{"formula": "Cu", "sg": "Fm-3m", "case": "C-N pair (interstitial C and interstitial N), 108-site supercell", "xc": "r²SCAN", "remark": "not checked against measurements", "binding energy Eb in the most energetically favorable arrangement identified (positive values indicate attraction) [eV]": 0.141}